We ran r2SCANh on KUVO6 (Cmme) and found that its theoretical least direct gap is 3.80 eV and its density is 3.98 g/cm³. We ran GGA-PBE on strontium molybdate (I41/amd, #141) and found that its theoretical least direct gap is 3.90 eV. We ran HSE on Sr2Mn2BiAs3 (Imm2, #44) and found that its theoretical least direct gap is 0.59 eV and its density is 5.87 g/cm³. We ran HSE on CuBeInS3 (Cc, #9) and found that its theoretical least direct gap is 2.03 eV. We ran HSE on NaHg2O2I (P6222) and found that its theoretical least direct gap is 2.70 eV. We ran HSE on Bi2Al5Se8Br5 (P3m1, #156) and found that its theoretical least direct gap is 1.87 eV. We ran r2SCAN+U on Na4CoO4 (Cmcm) and found that its theoretical least direct gap is 2.12 eV. We ran HSE on RbBeF3 (Pnma, #62) and found that its theoretical least direct gap is 9.25 eV. When Cs3LuCl6 (P21/c, #14) is calculated with HSE, the theoretical least direct gap is 6.54 eV, the density is 3.37 g/cm³ and the energy above competing phases is -11 meV/atom. We ran r²SCAN on manganese(III) oxide (R-3, #148) and found that its theoretical least direct gap is 1.07 eV. In experiments on Mn2O3 (ζ, perovskite, P-1), the band gap is 0.45 eV (direct). We ran HSE on RbMgAs (P4/nmm, #129) and found that its theoretical least direct gap is 1.95 eV. We ran HSE on CdZnSiTe4 (I-4) and found that its theoretical least direct gap is 1.67 eV. When Th3UO8 (R-3m) is calculated with r²SCAN, the theoretical least direct gap is 0.58 eV. When Cs2BeS2 (Ibam, #72) is calculated with HSE, the theoretical least direct gap is 4.00 eV. When cesium aluminate (P63mc, #186) is calculated with GGA-PBE, the theoretical least direct gap is 3.57 eV. We ran HSE on La2NCl3 (Ibam) and found that its theoretical least direct gap is 4.47 eV.